DFT results

Within PBEsol on HSE06 geometries, a P–H defect pair (P$_{\mathrm{Si}}$–H$_{\mathrm{i}}$) in β-trisilicon tetranitride [P6$_{3}$/m] (charge -1, spin 1/2, about C1 symmetry, nucleus: N with 2 Si at 1.74 Å and 1 P at 1.76 Å, 1.76 Å from the atom with the most spin) (remark: this charge is never the stable one) is found to have an isotropic ¹⁴N hyperfine coupling a of -0.39 MHz, an axial ¹⁴N hyperfine coupling b (A∥ = a + 2b) of 2.54 MHz, a quadrupole coupling eQVzz/h of ¹⁴N of -2.61 MHz and a net spin on the atom (in its Voronoi cell) of 0.058 electrons.